compound; space group; system; method; remark; minimum stable charge q_min [e]
zinc-blende AlP; -; interstitial Ti atom (Ti_i); r²SCAN with HSE06 band edges; "a lower state may be missing; a further charge may be stable"; 0.00
HfO2; Pca21; Ag on Hf's site; r²SCAN with HSE06 band edges; -; -3
cubic O3Y2; -; Ce replacing Y (CeY), lattice site of multiplicity 8 and Wyckoff letter a, bonded to 6 O, bond lengths averaging 2.28 Å; HSE06; "the carriers may be the host's own; a charge may not be stable; not checked against measurements"; -1
Al7BN8; Cm; Zr on B's site, an ordered alloy; HSE06; "a charge may not be stable; the carriers may be the host's own; this method missed its lab check"; -2